Compound & Symmetry & Functional & Lowest optical phonon frequency at Γ (imaginary shown as negative) [1/cm] \\
\hline
B2PdTi2 & Cmmm, orthorhombic & DFT (PBEsol) & 179.4 \\